Calculated properties

| Formula | System | Functional | Remark | Result |
|---|---|---|---|---|
| GaN:S (P6_3mc, N_S = 6.1×10²⁰ cm⁻³, substitutional on 1.39% of the N sublattice) | periodically doped with neutral impurities, r2SCAN cell parameters from before doping, excluding SOC | r2SCAN | not checked against measurements | Fermi energy measured from the bottom of the conduction band for rigid filling of the undoped host bands with as many electrons 0.968 eV; density of states at the Fermi energy for a rigid-band model of the pristine host with equal electron density 1.3e+21 per eV per cm³ |
| Ru-site P at the commensurate RuAl(110)/TiN(111) heterointerface, Ti-terminated on the TiN side | ground-state solute site, one solute per 1.64 nm² of interface, lattice-matched at 13:21 surface cells with a 11.3° twist, TiN strained by 1.7% and -1.2% | r2SCAN | an idealized interface, with no sites tried inside the TiN; a lower, rearranged form isn't counted | nearest Ru neighbor distance of the P solute 2.56 angstrom; nearest Al neighbor distance of the P solute 2.57 angstrom; nearest Ti neighbor distance of the P solute 2.61 angstrom; QTAIM charge of the P solute -1.46 e; phosphorus solute atomic volume from Voronoi analysis 14.9 Å³ |
| Si-substituted InAs (F-43m, 3.7% Si occupancy on the In site, 6.6×10²⁰ cm⁻³) | non-SOC calculation, ordered array of charge-neutral dopants, undoped r2SCAN+rVV10 cell parameters | r2SCAN | not checked against measurements | conduction band edge shift ΔE$_c$ on doping (lowest split level) -0.165 eV; spectral weight of the lowest level of the split conduction band edge 91 %; energy of the second-lowest split conduction-band-edge level in the doped crystal relative to the undoped edge 0.858 eV; spectral weight of the first excited sublevel of the split conduction band minimum (CBM) 7 % |
| bare Si(100), with buckled dimers (p(2×2)) versus methylated amorphous SiO2 (a model of SiOCH), with 2.8 Si-CH3 and 1.4 OH per nm² | initial uptake of BCl3 with no inhibitor, partial pressure of the precursor: 10 Pa | transition-state theory on HSE06-D3(BJ)//r²SCAN+rVV10 (no better than guessing on published processes) | r2SCAN+rVV10 missed its lab check on sticking probabilities; first steps on ideal surfaces, not a film's selectivity; one patch of a glass that a learned potential made; the limits are for a further step that takes 1 s or no time; the slab may have a lower form; this approach missed its lab check on selectivity; uptake on bare Si may be too high | lower bound of the common logarithm of the bare Si to SiOCH uptake-rate ratio at T = 600 °C 1.9; upper bound on log₁₀[r$_{uptake}$(bare Si)/r$_{uptake}$(SiOCH)] at T = 600 °C 4.4 |
| polar orthorhombic (Pca21) HfO2 with Al on 6.25% of the cation sites, compensating vacancies on 1.56% of the O sites and uncompensated vacancies on 1.56% of the O sites | stress-free, one quasi-random Hf30Al2O62 cell, uniform polarization reversal through the tetragonal structure | r²SCAN+rVV10 | the tetragonal structure is distorted | average relative displacement of anions and cations on polarization reversal 0.515 angstrom; path-averaged dynamical charge of the anion -2.10 e |
| polar orthorhombic (Pca21) Hf0.5Zr0.5O2 with Y on 6.25% of the cation sites and compensating vacancies on 1.56% of the O sites | (111) film at +2% biaxial strain, one quasi-random Hf15Zr15Y2O63 cell, uniform polarization reversal with oxygen crossing the cation planes, through Pbcm | r²SCAN+rVV10 | not checked against measurements | polarization switching barrier 159.9 meV per formula unit; E$_{reversed}$ − E$_{initial}$ (dopants fixed in place) -2.5 meV per formula unit; P$_s$ along c (ΔP/2) 70.0 μC/cm²; spontaneous polarization along the film normal 39.7 μC/cm² |
| MoOCl$_4$(ads) → MoCl$_4$(ads) + O(ads) on Mo(110) at a H precoverage of 5.3 nm⁻² | slab area 1.12 × 10⁻¹⁴ cm² per cell | harmonic transition-state theory on RPBE//rev-vdW-DF2 | the saddle has no imaginary mode on a rigid slab; may be too fast, as any rise to the separated fragments isn't counted | log10 of the unblocked reaction probability per gas-surface encounter at 300 °C (no blocking by the layer) 0.0 |
| dangling-bond center As2O≡In• near the interface between HfO$_2$ and an In-terminated InAs(001) substrate | 0.3 Å into the InAs from interface 1, the upper cation-terminated (001) face of InAs against HfO2, total charge 0, reaction: In• + H2 → In-H + H | r²SCAN+rVV10 | one path at one site in one model; the released atom ends up bonded, not free; an end point may not be fully relaxed; the path dips below its end; not checked against measurements | energy of the transition state relative to the final state 0.15 eV; reaction energy (negative = exothermic) 1.13 eV |
| gas-phase reaction SiH2I2 → SiHI2 + H | - | r²SCAN-D4//PBE0-D3(BJ) | - | bond dissociation enthalpy at 298 K 341.9 kJ mol⁻¹ |
| HfI$_4$ precursor or reactant on an unpassivated α-MoO$_3$(010) surface | coverage 0.77 per nm², reacted: its Hf on 2 O, 1 of its I on 1 O, rearranged, and in the adsorbate 1 I-I bond formed | rev-vdW-DF2//r²SCAN+rVV10 | not checked against measurements; electrons probably enter the slab's conduction band, so it's sensitive to the cell and method; other products may be lower | energy of reactive adsorption from the gas phase, negative for exothermic adsorption -0.80 eV |
| amorphous phase of In-Ga-Zn-O with 1:1:2 cation stoichiometry | Zn atom (bonded to 4 O and 1 H; to 4 O without the defect; 1.83 Å from the defect) at interstitial H (charge -1; as H on metal; nearest metals Zn at 1.7 Å, Zn at 1.8 Å, Ga at 2.2 Å, Zn at 2.9 Å and Zn at 3.1 Å) | r2SCAN | such values missed their lab check; a learned potential made the glass; usually not the lowest form at this charge; includes a lasting rearrangement of the glass | C_Q (e²qQ/h) of ⁶⁷Zn 26.6 MHz; η (EFG) 0.56 |
| substitutional In on the W site in freestanding 2H-WSe$_2$ monolayer | - | r²SCAN+rVV10 with spin–orbit coupling | such values missed their lab check | (0/+) thermodynamic transition level above the valence band edge -0.21 eV; (0/+) thermodynamic transition level below the conduction band edge 1.63 eV; CTL (+1/0) w.r.t. vacuum -5.30 eV; (-/0) thermodynamic transition level above the valence band edge 0.78 eV; (-/0) thermodynamic transition level below the conduction band edge 0.64 eV; CTL (0/-1) w.r.t. vacuum -4.31 eV |